{"formula": "orthorhombic CaSrZr2O6", "sg": "Cmmm", "xc": "rigid-ion Morse (force field)", "shear modulus (Hill average) [GPa]": 98.66, "Young's modulus (Hill average) [GPa]": 247.9, "Poisson's ratio (Hill average)": 0.257, "longitudinal speed of sound in a polycrystal [km/s]": 7.834, "transverse speed of sound in a polycrystal [km/s]": 4.483, "elastic Debye temperature [K]": 619.2}
{"formula": "MoSSe", "case": "2D sheet", "xc": "GFN1-xTB (tight binding)", "mean in-plane Young's modulus of the sheet [N/m]": 76.26}
{"formula": "NiHf2", "sg": "Fm-3m", "xc": "PBEsol", "density of states within about 0.2 eV of the Fermi level [states/eV per atom]": 1.528, "mean Fermi velocity [10⁵ m/s]": 2.842}
{"formula": "tetragonal LiBSiSe4", "sg": "I-4", "xc": "r2SCAN", "hole mass (harmonic mean over directions) [m_e]": 0.514}